Simulation summary

Crystal & Symmetry & System & Theory & Net magnetic moment [μB per atom] \\
\hline
K₂MnI₅Br & I4mm, tetragonal & using the Rb₂MnI₅Br cell parameters & r2SCAN & 0.34 \\